ScAuZn (Cmcm, orthorhombic), in the ScPdZn lattice / DFT (PBEsol) / nearest-neighbor distance averaged over all atoms: 2.675 Å / ⟨d⟩ from the Au site to its 11 NNs: 2.814 Å
Mn$_6$ZnGeC$_2$ (P4/mmm, tetragonal), uniaxially strained by +1.5% along [001], zero transverse strain / DFT-LDA / nearest-neighbor distance averaged over all atoms: 2.020 Å / min. Zn–1NN distance: 2.632 Å / maximum first-shell bond length around zinc: 2.712 Å